First-principles data

hydroxylated rutile SnO2(110) (4.7 terminal OH nm⁻², 4.7 bridging OH nm⁻²), reaction O-H* + Sn(tBu)(NMe2)3 → O-Sn(tBu)(NMe2)2* + HNMe2 (first ligand exchange), A = 1.29 nm² per surface cell by rev-vdW-DF2//r2SCAN+rVV10 (remark: r2SCAN+rVV10 missed its lab check on barriers; no saddle was found; sensitive to the slab's thickness; the barrier from the intact adsorbed state is unknown) -> overall barrier (largest rise from any state to a later one, desorption included) 0.76 eV
α-GaN, Fe-Be pair (Fe_Ga–Be_i), charge 0, Cs symmetry, local vibrational mode: the 3rd highest of 4 found about its light atoms, in a phonon gap by HSE06 at r2SCAN's lattice (remark: its lab check passed, but had no case like this) -> harmonic wavenumber 401 cm-1
ZrO2 (Pca21), Au on Zr's site by DD-RSH-CAM -> emission width at 300 K (electron capture at charge -1) 0.81 eV
monoclinic HfO2 (P21/c), interstitial Si by r2SCAN with HSE06 band edges (remark: a lower state may be missing) -> lowest stable charge -2 e
corundum (Al2O3), La-O pair (La_Al–O_i), charge +2, spin 1, about C1 symmetry, nucleus: Al with 5 O at 1.78 to 2.02 Å, 2.26 Å from the atom with the most spin by r2SCAN on HSE06 geometries (remark: the isotropic part lacks core polarization) -> isotropic ²⁷Al hyperfine coupling a -8.14 MHz, axial ²⁷Al hyperfine coupling b (A∥ = a + 2b) 0.26 MHz
H3PO4-assisted hydrolysis of the Si–Ge bond in the SiGe cluster model Si(GeH3)3-GeH3 in aqueous solution, 3 extra explicit H2O, [etchant] = 1 M, direct route, no adduct by PBE0-D3(BJ)/SMD//B3LYP-D4 (remark: this method missed its lab check; no saddle was found, so a constrained structure stands in for it) -> Gibbs energy of the first transition state relative to the separated reactants (Si-O forms, Si-Ge breaks and H transfer, 25 °C) 147.7 kJ/mol
beta-Si3N4, As at the N position (AsN), N site at Wyckoff 6h, q = +2, As relaxed off-site, akin to a vacancy-interstitial complex by PBEsol (partly with r2SCAN force constants) + T-matrix (remark: not checked against measurements; the defect's scattering is probably a little low; a charged defect's resonance can depend on the cell's size; this method makes the pure crystal's conductivity far too high) -> lowest resonant phonon-scattering frequency (sharp or broad, from the scattering phase shifts) 2.7 THz
ZB GaAs, Be-vacancy pair (BeGa–VAs), m = 1 μB (q = +1) and 0 μB (q = 0), metastable geometry for q = +1 and 0 by HSE06 + one-dimensional multiphonon theory (remark: one charge is never the lowest (negative U); one vibration describes it poorly; such values missed their lab check badly, and real capture can be far faster) -> direct multiphonon capture cross-section at 300 K (hole capture at charge 0) 5.7e-18 cm², direct multiphonon capture cross-section at 150 K (hole capture at charge 0) 8.1e-21 cm², direct multiphonon capture cross-section at 450 K (hole capture at charge 0) 4.4e-17 cm², direct multiphonon capture coefficient at 300 K (hole capture at charge 0) 8.8e-11 cm³/s, activation energy of the capture cross-section near 300 K (hole capture at charge 0) 0.16 eV